Relaxed structures from a DFT study of interstitial H at the perfect 60° dislocation in Si (Fd-3m)

They can include metastable forms and reference structures, such as a clean host or a free molecule. Learned potentials proposed many of the starting structures, and made any amorphous part.

The defect in the dipole's cell (HSi576, net moment 1 μB), relaxed in r2SCAN:
577
Lattice="18.2425 -18.9558 -1.0481 21.6862 18.9558 0.6063 0 0 15.3992" pbc="T T T"
Si 23.874 -0.399 -0.175
Si 26.025 0.463 -0.151
Si 17.625 -2.762 -0.059
Si 19.825 -16.201 0.007
Si 22.11 -15.402 0.02
Si 15.476 -3.599 0.007
Si 22.106 -3.558 -0.029
Si 24.316 -2.742 -0.006
Si 15.474 -15.433 0.06
Si 15.636 -13.082 0.13
Si 22.276 -13.034 0.07
Si 17.843 -12.251 0.086
Si 24.55 -12.27 0.112
Si 17.891 -9.891 0.105
Si 24.595 -9.875 0.11
Si 20.102 -9.086 0.082
Si 13.499 -6.836 0.143
Si 20.05 -6.722 0.052
Si 26.84 -6.648 0.127
Si 15.64 -5.952 0.086
Si 22.261 -5.925 0.052
Si 11.299 -3.18 0.141
Si 13.54 -9.155 0.171
Si 26.85 -9.073 0.17
Si 29.09 -5.751 0.196
Si 29.079 -3.295 0.158
H 29.369 0.149 0.192
Si 11.341 -9.89 0.337
Si 10.893 -0.932 0.33
Si 31.515 -2.617 0.368
Si 9.129 -6.145 0.478
Si 38.8 -0.426 0.514
Si 32.142 -0.288 0.485
Si 34.45 0.409 0.511
Si 6.914 -6.788 0.598
Si 9.145 -3.859 0.585
Si 34.934 2.738 0.718
Si 4.992 -2.747 0.752
Si 30.816 3.816 0.893
Si 33.028 6.758 0.875
Si 5.437 -0.412 0.967
Si 7.711 0.31 1.037
Si 1.149 0.412 0.972
Si 30.815 6.106 0.997
Si 8.402 2.62 1.132
Si 28.601 9.862 1.131
Si 28.698 3.017 1.249
Si 10.843 3.291 1.341
Si 10.843 5.746 1.297
Si 26.465 6.769 1.289
Si 13.088 9.065 1.317
Si 26.413 9.099 1.28
Si 24.305 13.063 1.342
Si 17.678 5.913 1.431
Si 24.306 5.929 1.383
Si 13.095 6.638 1.36
Si 19.89 6.709 1.426
Si 19.838 9.072 1.397
Si 15.343 9.866 1.375
Si 22.05 9.875 1.369
Si 22.098 12.235 1.391
Si 15.39 12.262 1.376
Si 17.665 13.023 1.413
Si 24.459 15.416 1.415
Si 29.101 0.756 1.535
Si 15.623 2.726 1.494
Si 22.314 2.743 1.532
Si 17.831 3.547 1.512
Si 24.465 3.578 1.467
Si 17.831 15.391 1.465
Si 20.119 16.188 1.475
Si 13.974 -0.458 1.675
Si 20.543 -0.414 1.723
Si 16.112 0.388 1.664
Si 22.723 0.401 1.728
Si 18.756 -15.401 1.942
Si 18.755 -3.568 1.882
Si 14.376 -2.809 1.926
Si 20.939 -2.762 1.873
Si 27.126 -0.332 1.873
Si 16.518 -16.238 1.963
Si 18.93 -13.041 2
Si 21.168 -12.24 1.996
Si 21.218 -9.873 2.006
Si 16.799 -9.097 2.035
Si 23.455 -9.085 2.025
Si 16.739 -6.744 2.011
Si 23.414 -6.707 1.99
Si 18.923 -5.928 1.968
Si 25.647 -5.896 2.031
Si 12.364 -3.909 2.045
Si 25.53 -3.517 1.955
Si 27.766 -2.635 2.033
Si 14.585 -12.259 2.066
Si 14.616 -9.923 2.093
Si 27.975 -9.919 2.114
Si 30.228 -6.614 2.143
Si 12.435 -6.192 2.12
Si 32.518 -5.873 2.249
Si 10.238 -9.168 2.299
Si 32.637 -3.485 2.29
Si 34.985 -2.757 2.349
Si 10.23 -6.867 2.362
Si 35.483 -0.423 2.426
Si 37.76 0.382 2.448
Si 31.259 0.701 2.444
Si 5.866 -5.966 2.544
Si 8.125 -2.953 2.544
Si 5.939 -3.639 2.644
Si 33.979 3.621 2.677
Si 10.846 -0.899 2.774
Si 31.778 2.957 2.784
Si 34.067 5.949 2.774
Si 2.192 -0.398 2.896
Si 4.48 0.406 2.935
Si 8.568 -0.671 2.957
Si 4.955 2.743 2.993
Si 29.722 6.818 2.965
Si 29.7 9.123 3.026
Si 7.302 3.466 3.059
Si 7.422 5.857 3.093
Si 27.567 5.999 3.2
Si 9.71 6.601 3.199
Si 11.963 9.906 3.225
Si 25.32 9.913 3.199
Si 25.351 12.245 3.245
Si 12.15 2.625 3.321
Si 27.675 3.661 3.275
Si 14.286 5.879 3.306
Si 16.521 6.694 3.343
Si 23.197 6.724 3.306
Si 16.482 9.074 3.309
Si 23.141 9.078 3.285
Si 18.721 9.861 3.321
Si 18.773 12.229 3.334
Si 21.015 13.028 3.327
Si 25.563 2.789 3.409
Si 14.395 3.496 3.383
Si 21.177 3.556 3.437
Si 21.012 5.915 3.354
Si 21.191 15.389 3.388
Si 23.434 16.221 3.366
Si 12.688 0.306 3.502
Si 18.994 2.748 3.457
Si 17.223 -0.423 3.629
Si 19.387 0.401 3.621
Si 23.877 -0.404 3.705
Si 22.102 -3.56 3.821
Si 17.635 -2.766 3.797
Si 24.314 -2.747 3.848
Si 26.024 0.476 3.75
Si 19.823 -16.199 3.856
Si 15.481 -15.431 3.904
Si 22.105 -15.396 3.869
Si 22.274 -13.03 3.919
Si 17.846 -12.252 3.935
Si 20.102 -9.087 3.93
Si 20.048 -6.722 3.899
Si 15.642 -5.956 3.941
Si 22.259 -5.927 3.901
Si 15.488 -3.601 3.852
Si 11.221 -3 3.854
Si 15.637 -13.077 3.971
Si 24.547 -12.267 3.959
Si 17.891 -9.892 3.954
Si 24.594 -9.874 3.959
Si 26.85 -9.076 4.02
Si 13.514 -6.871 4.047
Si 26.839 -6.652 3.978
Si 29.093 -5.764 4.044
Si 29.082 -3.316 4.005
Si 13.547 -9.181 4.051
Si 11.341 -9.903 4.193
Si 31.52 -2.65 4.215
Si 9.137 -6.099 4.314
Si 32.152 -0.335 4.314
Si 6.924 -6.759 4.437
Si 9.136 -3.8 4.408
Si 38.799 -0.43 4.362
Si 34.46 0.404 4.361
Si 5.017 -2.748 4.616
Si 34.943 2.736 4.568
Si 33.022 6.745 4.734
Si 1.131 0.416 4.814
Si 30.807 3.796 4.775
Si 5.538 -0.423 4.856
Si 30.806 6.092 4.859
Si 7.882 0.29 4.974
Si 8.435 2.626 4.993
Si 28.602 9.888 4.972
Si 26.437 6.832 5.089
Si 26.402 9.148 5.101
Si 10.859 3.299 5.2
Si 10.849 5.75 5.151
Si 24.299 5.941 5.228
Si 13.1 6.639 5.212
Si 13.09 9.065 5.169
Si 19.838 9.072 5.246
Si 15.346 9.864 5.227
Si 22.05 9.876 5.217
Si 22.1 12.237 5.241
Si 15.392 12.258 5.229
Si 24.31 13.06 5.192
Si 15.61 2.727 5.34
Si 28.721 2.96 5.263
Si 24.449 3.588 5.318
Si 17.674 5.91 5.28
Si 19.887 6.707 5.274
Si 17.667 13.018 5.263
Si 17.834 15.385 5.314
Si 24.475 15.415 5.272
Si 20.118 16.185 5.323
Si 22.301 2.753 5.375
Si 17.824 3.542 5.36
Si 13.842 -0.502 5.496
Si 16.007 0.378 5.495
Si 20.531 -0.416 5.567
Si 22.687 0.408 5.566
Si 18.757 -3.572 5.736
Si 20.938 -2.762 5.724
Si 27.238 -0.325 5.706
Si 16.52 -16.234 5.814
Si 18.76 -15.403 5.795
Si 21.169 -12.241 5.848
Si 23.415 -6.706 5.841
Si 18.929 -5.931 5.82
Si 12.292 -3.737 5.808
Si 25.536 -3.51 5.806
Si 14.378 -2.81 5.763
Si 18.93 -13.042 5.851
Si 14.6 -12.274 5.921
Si 21.218 -9.873 5.857
Si 16.803 -9.095 5.886
Si 23.457 -9.086 5.876
Si 16.746 -6.741 5.863
Si 12.388 -6.062 5.936
Si 25.65 -5.892 5.882
Si 27.783 -2.642 5.878
Si 14.632 -9.949 5.953
Si 27.976 -9.916 5.965
Si 30.231 -6.613 5.996
Si 10.242 -9.143 6.14
Si 32.522 -5.875 6.103
Si 32.646 -3.487 6.146
Si 10.223 -6.84 6.202
Si 34.994 -2.759 6.199
Si 35.495 -0.426 6.278
Si 37.772 0.383 6.3
Si 31.382 0.656 6.273
Si 5.883 -5.956 6.398
Si 8.188 -2.95 6.417
Si 29.096 0.881 6.399
Si 5.984 -3.627 6.507
Si 34.01 3.627 6.533
Si 31.823 2.944 6.633
Si 34.08 5.953 6.627
Si 2.171 -0.399 6.724
Si 4.44 0.415 6.743
Si 4.954 2.747 6.834
Si 29.709 6.857 6.805
Si 8.771 -0.726 6.914
Si 7.301 3.479 6.9
Si 7.421 5.866 6.939
Si 29.702 9.155 6.868
Si 27.506 6.17 7.024
Si 9.71 6.606 7.048
Si 27.572 3.885 7.059
Si 23.143 9.086 7.135
Si 11.965 9.908 7.076
Si 25.325 9.916 7.053
Si 25.362 12.25 7.097
Si 12.154 2.595 7.181
Si 25.558 2.795 7.244
Si 14.394 3.486 7.237
Si 14.285 5.872 7.159
Si 21.012 5.918 7.204
Si 16.519 6.69 7.194
Si 23.197 6.733 7.155
Si 16.482 9.07 7.16
Si 18.721 9.857 7.172
Si 18.772 12.225 7.185
Si 21.012 13.025 7.176
Si 21.184 15.385 7.235
Si 23.422 16.218 7.209
Si 18.99 2.75 7.306
Si 21.173 3.558 7.286
Si 17.206 -0.419 7.447
Si 12.755 0.281 7.426
Si 23.817 -0.401 7.523
Si 19.377 0.401 7.456
Si 25.957 0.447 7.526
Si 17.624 -2.76 7.64
Si 19.831 -16.203 7.709
Si 22.114 -15.402 7.721
Si 15.476 -3.596 7.707
Si 22.103 -3.559 7.671
Si 24.311 -2.737 7.693
Si 15.492 -15.431 7.763
Si 15.643 -13.08 7.831
Si 22.278 -13.033 7.771
Si 24.551 -12.269 7.812
Si 17.848 -12.249 7.786
Si 17.893 -9.89 7.805
Si 24.596 -9.874 7.81
Si 20.103 -9.085 7.782
Si 13.501 -6.83 7.842
Si 20.049 -6.722 7.752
Si 26.844 -6.646 7.828
Si 15.642 -5.949 7.786
Si 22.26 -5.924 7.752
Si 11.3 -3.176 7.84
Si 13.544 -9.148 7.87
Si 26.852 -9.072 7.871
Si 29.097 -5.753 7.896
Si 29.096 -3.299 7.857
Si 11.345 -9.876 8.036
Si 10.894 -0.928 8.03
Si 31.54 -2.626 8.066
Si 9.13 -6.138 8.176
Si 38.816 -0.43 8.219
Si 32.226 -0.315 8.196
Si 34.508 0.399 8.229
Si 6.914 -6.776 8.295
Si 9.145 -3.853 8.284
Si 34.961 2.734 8.424
Si 4.991 -2.749 8.452
Si 30.806 3.855 8.581
Si 33.031 6.776 8.573
Si 5.434 -0.413 8.666
Si 7.71 0.309 8.736
Si 1.16 0.408 8.674
Si 30.815 6.139 8.688
Si 8.401 2.619 8.832
Si 28.596 9.877 8.827
Si 29.045 0.922 8.86
Si 28.643 3.177 8.958
Si 10.843 3.29 9.042
Si 10.843 5.745 8.997
Si 26.42 6.852 8.979
Si 13.089 9.063 9.02
Si 26.391 9.16 8.975
Si 24.307 13.058 9.042
Si 17.678 5.915 9.132
Si 24.291 5.941 9.08
Si 13.096 6.636 9.061
Si 19.891 6.71 9.126
Si 19.839 9.074 9.097
Si 15.346 9.862 9.079
Si 22.051 9.877 9.069
Si 22.098 12.236 9.091
Si 15.394 12.256 9.083
Si 17.669 13.018 9.115
Si 24.46 15.412 9.114
Si 15.623 2.728 9.195
Si 22.296 2.752 9.226
Si 17.83 3.549 9.213
Si 24.445 3.586 9.158
Si 17.838 15.385 9.169
Si 20.124 16.185 9.176
Si 13.974 -0.455 9.377
Si 20.52 -0.414 9.422
Si 16.112 0.39 9.368
Si 22.689 0.409 9.423
Si 27.181 -0.282 9.474
Si 18.764 -15.399 9.644
Si 18.754 -3.568 9.581
Si 14.377 -2.805 9.627
Si 20.936 -2.759 9.572
Si 16.529 -16.237 9.668
Si 18.934 -13.039 9.7
Si 21.172 -12.237 9.696
Si 21.222 -9.869 9.706
Si 16.799 -9.096 9.735
Si 23.46 -9.078 9.724
Si 16.739 -6.743 9.711
Si 23.421 -6.698 9.689
Si 18.922 -5.928 9.668
Si 25.655 -5.878 9.729
Si 12.365 -3.904 9.745
Si 25.545 -3.491 9.651
Si 27.786 -2.596 9.715
Si 14.583 -12.259 9.763
Si 14.615 -9.923 9.791
Si 27.977 -9.918 9.814
Si 30.23 -6.613 9.846
Si 12.438 -6.186 9.82
Si 10.241 -9.154 9.998
Si 32.52 -5.872 9.954
Si 32.64 -3.483 9.999
Si 31.153 0.718 10.02
Si 10.232 -6.856 10.062
Si 34.991 -2.758 10.051
Si 35.517 -0.43 10.14
Si 5.866 -5.965 10.248
Si 8.125 -2.952 10.245
Si 37.783 0.38 10.155
Si 5.939 -3.638 10.346
Si 31.764 2.95 10.447
Si 33.969 3.616 10.361
Si 10.845 -0.898 10.475
Si 34.064 5.947 10.466
Si 2.195 -0.402 10.602
Si 4.482 0.404 10.638
Si 8.568 -0.67 10.657
Si 4.957 2.742 10.694
Si 29.718 6.848 10.656
Si 29.701 9.147 10.722
Si 7.302 3.465 10.76
Si 7.423 5.857 10.794
Si 27.593 3.825 10.918
Si 27.528 6.124 10.881
Si 9.711 6.601 10.899
Si 11.964 9.908 10.926
Si 25.316 9.923 10.919
Si 12.15 2.626 11.022
Si 14.288 5.879 11.007
Si 16.522 6.693 11.046
Si 23.194 6.728 11.01
Si 16.484 9.073 11.013
Si 23.139 9.082 10.988
Si 18.724 9.859 11.025
Si 18.776 12.227 11.038
Si 25.348 12.252 10.955
Si 21.017 13.027 11.03
Si 25.55 2.805 11.094
Si 14.397 3.496 11.085
Si 21.175 3.558 11.14
Si 21.01 5.917 11.058
Si 21.192 15.387 11.092
Si 23.437 16.215 11.07
Si 12.688 0.306 11.204
Si 18.993 2.749 11.16
Si 17.224 -0.421 11.335
Si 19.389 0.403 11.329
Si 23.882 -0.388 11.366
Si 26.035 0.484 11.375
Si 22.107 -3.553 11.518
Si 17.636 -2.764 11.498
Si 24.319 -2.732 11.541
Si 19.825 -16.198 11.559
Si 15.474 -15.428 11.599
Si 22.107 -15.395 11.57
Si 22.275 -13.028 11.619
Si 17.845 -12.25 11.633
Si 20.103 -9.084 11.629
Si 20.05 -6.719 11.598
Si 15.644 -5.952 11.641
Si 22.263 -5.921 11.599
Si 15.49 -3.599 11.552
Si 11.221 -2.999 11.555
Si 15.636 -13.075 11.669
Si 24.548 -12.265 11.659
Si 17.891 -9.89 11.653
Si 24.595 -9.871 11.658
Si 13.552 -9.174 11.749
Si 26.851 -9.071 11.718
Si 13.517 -6.866 11.747
Si 26.842 -6.645 11.675
Si 29.091 -5.749 11.741
Si 29.083 -3.294 11.696
Si 11.347 -9.891 11.889
Si 31.508 -2.614 11.905
Si 9.138 -6.098 12.016
Si 32.093 -0.274 11.956
Si 34.433 0.413 12.03
Si 6.925 -6.759 12.141
Si 9.136 -3.799 12.11
Si 38.804 -0.43 12.073
Si 5.017 -2.749 12.319
Si 34.935 2.738 12.254
Si 30.823 3.841 12.428
Si 33.032 6.762 12.424
Si 1.134 0.416 12.519
Si 30.817 6.126 12.543
Si 5.54 -0.424 12.558
Si 7.883 0.289 12.675
Si 8.436 2.626 12.693
Si 28.604 9.888 12.678
Si 28.704 3.058 12.773
Si 26.439 6.837 12.827
Si 26.403 9.152 12.825
Si 10.859 3.299 12.901
Si 10.85 5.75 12.851
Si 24.301 5.942 12.931
Si 13.099 6.64 12.912
Si 13.09 9.066 12.87
Si 15.345 9.866 12.929
Si 22.052 9.875 12.923
Si 22.101 12.235 12.945
Si 15.391 12.26 12.933
Si 24.312 13.058 12.905
Si 29.157 0.821 13.005
Si 15.612 2.726 13.043
Si 24.45 3.588 13.015
Si 17.675 5.909 12.983
Si 19.889 6.706 12.98
Si 19.839 9.071 12.95
Si 17.667 13.019 12.966
Si 17.833 15.385 13.019
Si 24.476 15.413 12.979
Si 20.117 16.184 13.025
Si 22.304 2.751 13.077
Si 17.827 3.541 13.064
Si 13.842 -0.503 13.198
Si 16.008 0.377 13.199
Si 20.557 -0.412 13.268
Si 22.724 0.41 13.264
Si 18.761 -3.57 13.435
Si 20.944 -2.76 13.423
Si 27.203 -0.314 13.354
Si 16.508 -16.232 13.511
Si 18.752 -15.403 13.493
Si 21.167 -12.24 13.547
Si 23.417 -6.703 13.538
Si 18.931 -5.929 13.519
Si 12.292 -3.74 13.508
Si 25.538 -3.504 13.502
Si 14.378 -2.812 13.464
Si 18.927 -13.042 13.55
Si 14.595 -12.276 13.618
Si 21.218 -9.872 13.556
Si 16.803 -9.096 13.586
Si 23.457 -9.084 13.574
Si 16.747 -6.741 13.562
Si 12.387 -6.065 13.637
Si 25.651 -5.888 13.578
Si 27.78 -2.626 13.57
Si 14.631 -9.95 13.652
Si 27.976 -9.913 13.663
Si 30.227 -6.604 13.693
Si 10.242 -9.151 13.84
Si 32.515 -5.858 13.799
Si 32.631 -3.462 13.84
Si 10.222 -6.847 13.902
Si 34.982 -2.75 13.896
Si 31.286 0.701 13.941
Si 35.457 -0.413 13.964
Si 37.748 0.385 13.996
Si 5.884 -5.96 14.103
Si 8.187 -2.952 14.118
Si 5.984 -3.63 14.21
Si 33.989 3.622 14.217
Si 31.789 2.961 14.306
Si 34.073 5.949 14.32
Si 2.172 -0.396 14.428
Si 4.441 0.417 14.445
Si 4.955 2.748 14.535
Si 29.721 6.838 14.508
Si 8.771 -0.727 14.615
Si 7.302 3.481 14.6
Si 7.421 5.868 14.638
Si 29.702 9.14 14.571
Si 27.626 3.758 14.742
Si 27.544 6.071 14.72
Si 9.71 6.608 14.747
Si 23.146 9.081 14.839
Si 11.963 9.914 14.774
Si 25.332 9.903 14.776
Si 25.366 12.241 14.81
Si 12.153 2.594 14.881
Si 25.562 2.786 14.942
Si 14.393 3.485 14.937
Si 14.284 5.871 14.859
Si 21.017 5.914 14.908
Si 16.518 6.689 14.895
Si 23.203 6.727 14.862
Si 16.481 9.07 14.86
Si 18.72 9.858 14.873
Si 18.771 12.226 14.886
Si 21.011 13.025 14.878
Si 21.183 15.385 14.937
Si 23.421 16.221 14.911
Si 18.997 2.747 15.009
Si 21.182 3.553 14.993
Si 17.218 -0.42 15.147
Si 12.752 0.279 15.126
Si 19.393 0.399 15.156
